amorphous SiO<sub>2</sub> with an orthorhombic Hf<sub>0.5</sub>Zr<sub>0.5</sub>O<sub>2</sub>(100) overlayer, Si atom (bonded to 4 O at 1.57 to 1.68 Å; 2.8 Å from the defect's centre; 1.0 Å into the amorphous SiO2 from the interface) at an O vacancy with added F (charge +1; 0.4 Å into the orthorhombic Hf0.5Zr0.5O2 from the interface) in a stack by HSE06 ΔSCF (remark: atoms' shifts narrowly missed their lab check; one small model of the interface; the alloy is an ordered stand-in; the frozen core made Si's shifts 12% too large in test molecules) => E<sub>B</sub> − ⟨E<sub>B</sub>⟩ for Si 2p (average taken inside the amorphous SiO<sub>2</sub> without the defect) 0.46 eV
SiO<sub>2</sub>-covered Si(001), Si atom (bonded to 1 S at 2.05 Å and 3 Si at 2.30 to 2.41 Å; bonded to the added S; 0.7 Å into the Si from the interface) at a Si dangling bond (backed by three Si, a model of the Pb1 centre) with added S (charge -1; at the interface) in a stack by PBEsol ΔSCF on HSE06 geometries (remark: atoms' shifts narrowly missed their lab check; one small model of the interface; the frozen core made Si's shifts 12% too large in test molecules) => Si 2p BE shift (zero at the mean line inside defect-free Si) -0.41 eV, Si 2p binding energy shift due to initial-state effects, relative to the line averaged over the silicon interior before the defect is introduced -0.66 eV, screening contribution to the Si 2p binding-energy shift with respect to the average inside the silicon without the defect 0.25 eV
HfO<sub>2</sub>/SiO<sub>2</sub> gate stack on Si<sub>0.75</sub>Ge<sub>0.25</sub>(001) biaxially strained to Si, Si atom (bonded to 1 H at 1.48 Å, 2 Si at 2.32 to 2.33 Å and 1 Ge at 2.38 Å; bonded to the added H; 1.6 Å into the Si0.75Ge0.25 from the Si0.75Ge0.25/SiO2 interface at the channel's upper face) at a Si vacancy with added 3 H (charge 0; spin moment 1 μB; 2.9 Å into the Si0.75Ge0.25 from the Si0.75Ge0.25/SiO2 interface at the channel's upper face) in a stack by r²SCAN ΔSCF on HSE06 geometries (remark: atoms' shifts narrowly missed their lab check; one small model of the interface; the alloy is an ordered stand-in; the mean of any spin-split line; the frozen core made Si's shifts 12% too large in test molecules) => Si 2p binding energy shift with respect to the same atom without the defect 0.00 eV
monoclinic ZrO<sub>2</sub> [P2<sub>1</sub>/c], Ta–Si complex (Ta<sub>Zr</sub>–Si<sub>Zr</sub>), charge +1, atom: Si with 4 O at 1.64 to 1.71 Å, part of the defect by PBEsol ΔSCF on r²SCAN geometries (remark: such values missed their lab check; the frozen core may make Si's shifts 10 to 20% too large) => Si 2p XPS chemical shift vs. Si on the Zr site (q = 0) 0.05 eV
4H-SiC [P63mc], S on C's site next to interstitial N, 4H polytype, charge -1, on the C site with 4 Si at 1.88 to 1.90 Å, atom: Si with 1 N at 1.76 Å, 3 C at 1.89 to 1.96 Å and 1 S at 2.27 Å, 1.8 Å from the defect by HSE06 ΔSCF on r²SCAN geometries (remark: such values missed their lab check; the frozen core may make Si's shifts 10 to 20% too large) => ΔE<sub>B</sub>(Si 2p) relative to the same site in the perfect lattice -0.37 eV, Si 2p core-level binding energy shift relative to the average over Si sites in the perfect crystal -0.38 eV
SiO<sub>2</sub>/4H-SiC (polar faces, model 3), Si atom (bonded to 4 C at 1.85 to 1.90 Å; 3.6 Å from the defect's centre; 5.8 Å into the 4H-SiC from the interface at the Si face (0001) of 4H-SiC) at interstitial H (charge -1; 7.0 Å into the 4H-SiC from the interface at the C face (000-1) of 4H-SiC) in a stack by HSE06 ΔSCF (remark: atoms' shifts narrowly missed their lab check; one small model of the interface; the frozen core made Si's shifts 12% too large in test molecules) => Si 2p binding energy shift with respect to the same atom without the defect -0.41 eV
zircon (ZrSiO<sub>4</sub>), H–vacancy complex (H<sub>i</sub>–Va<sub>O</sub>), charge -3, atom: Si with 3 O at 1.74 to 1.77 Å and 1 H at 1.76 Å, 1.3 Å from the defect by r²SCAN ΔSCF (remark: such values missed their lab check; the frozen core may make Si's shifts 10 to 20% too large) => Si 2p core-level shift relative to the perfect crystal -2.92 eV, Si 2p initial-state CLS vs. defect-free bulk -2.03 eV, final-state relaxation contribution to the Si 2p BE shift from the perfect-lattice value -0.89 eV
SiO2 on Si0.75Ge0.25(110) strained to Si, Si atom (bonded to 1 F at 1.60 Å and 3 Si at 2.34 to 2.36 Å; bonded to the added F; 0.8 Å into the Si0.75Ge0.25 from the interface) at a Si dangling bond (backed by three Si, a centre of the Pb family) with added F (charge 0; 0.1 Å into the Si0.75Ge0.25 from the interface) in a stack by HSE06 ΔSCF (remark: atoms' shifts narrowly missed their lab check; one small model of the interface; the frozen core made Si's shifts 12% too large in test molecules) => Si 2p binding energy shift with respect to the same atom without the defect 1.03 eV